DFT results

1. Rb2Te5 (C2/m): DFT (PBEsol) V/N 37.8 Å^3/atom
2. LuTaO4 (Cmc21), [001] axis strained by +3%, remaining dimensions unchanged: DFT (r2SCAN) computed smallest direct gap 4.308 eV